Within r²SCAN, SnPd$_{14}$Sb [P4/mmm] is found to have a real part of the relative permittivity at 633 nm of -9.2 and an imaginary part of the dielectric function at 633 nm of 18.

Na4Pb [I4/m] was studied in r²SCAN, where its number of electrons in occupied 6s states per Pb atom equals 1.8, its E$_F$-referenced center of mass of the occupied Pb 6s partial DOS equals -8.13 eV, its number of electrons in occupied 6p states per Pb atom equals 3.9 and its E$_F$-referenced center of mass of the occupied Pb 6p partial DOS equals -1.16 eV.

Within r²SCAN, Sr$_4$NF$_5$ [Immm] is found to have an average Bader volume per Sr atom of 17.7 Å³, an average Bader volume per N atom of 21.6 Å³ and an average Bader volume per F atom of 17.4 Å³.

Np$_2$RbCl$_8$ [P-1] was studied in r²SCAN+U, where its heat of formation equals -2.25 eV per atom.

AuAlTe2 [Ibam] was studied in r²SCAN+rVV10, where its shear modulus G equals 15.0 GPa, its Young's modulus equals 37.1 GPa, its Poisson's ratio σ equals 0.24, its crystallographic density D$_x$ equals 6.80 g/cm^3, its inverse volume compressibility equals 20.1 GPa and its universal anisotropy factor A$_U$ equals 1.5.

strontium gallium tantalate [I4/m] was studied in r²SCAN shifted to the HSE06 gap, where its energy at which direct absorption first reaches 1 per micrometre equals 5.89 eV, its calculated energy difference ΔE (absorption onset minus band gap) equals 0.19 eV, its energy at which direct absorption first reaches 10 per micrometre equals 6.25 eV, its coefficient of direct absorption for 589 nm light equals 0.00 per μm and its photovoltaic efficiency limit of a 0.5 μm film from direct optical transitions equals 0.0 %.

Within r²SCAN+rVV10 shifted to the HSE06 gap, Bi$_3$Sr$_5$H [I4/mcm] is found to have an ordinary-ray index of refraction at a wavelength of 589 nm of 3.75 and a refractive index n$_c$ at 589 nm of 4.09.

La2Au4GeBi [P-3m1] was studied in r²SCAN, where its DOS at E$_F$ with SOC equals 0.40 per eV per atom.

Within r²SCAN+rVV10, YLa$_2$As$_2$ [P4/mbm] is found to have a bulk modulus of 70 GPa.

ZnCo$_3$Sc$_4$ [P4/mmm] was studied in r²SCAN, where its nearest-neighbour Sc–Co distance equals 2.73 Å and its nearest-neighbour Sc–Zn distance equals 2.82 Å.

HgNaRbCl$_4$ [P2$_1$/m] was studied in r²SCAN+rVV10, where its rubidium electric field gradient (V$_{zz}$) equals -2.79 ×10²¹ V/m², its (V$_{xx}$ − V$_{yy}$)/V$_{zz}$ at the Rb site equals 0.26, its magnitude of e²qQ/h at the Rb site equals 9.00 MHz, its highest nuclear quadrupole resonance frequency of rubidium equals 4.55 MHz, its sodium electric field gradient (V$_{zz}$) equals 0.90 ×10²¹ V/m² and its (V$_{xx}$ − V$_{yy}$)/V$_{zz}$ at the Na site equals 0.37.

Sn$_2$La$_4$O [I4/mmm] was studied in r²SCAN, where its shear modulus G equals 30.4 GPa, its Young's modulus equals 78.5 GPa, its Poisson's ratio σ equals 0.29, its crystallographic density D$_x$ equals 6.39 g/cm^3, its inverse volume compressibility equals 61.3 GPa and its universal anisotropy factor A$_U$ equals 0.36.

Within r²SCAN, AuPt$_2$Ni [P4/mmm] is found to have an interband contribution to ε$_2$ at 3 eV of 11 and an interband contribution to ε$_2$ at 5 eV of 4.8.

Within r²SCAN+rVV10, Sc3SeI4Cl3 [P3m1] is found to have an effective mass of conduction electrons within the a–b plane of 1.3 m0.

Within r²SCAN shifted to the HSE06 gap, NbNaCs$_2$OF$_5$ [I4mm] is found to have an energy at which direct absorption first reaches 1 per micrometre of 3.70 eV, a calculated energy difference ΔE (absorption onset minus band gap) of 0.46 eV, an energy at which direct absorption first reaches 10 per micrometre of 7.54 eV, a coefficient of direct absorption for 589 nm light of 0.00 per μm and a photovoltaic efficiency limit of a 0.5 μm film from direct optical transitions of 0.3 %.

MnPd9Bi2 [P4/mmm] was studied in r²SCAN, where its logarithmic volume derivative of the magnetic moment equals 0.12 and its inverse volume compressibility equals 148 GPa.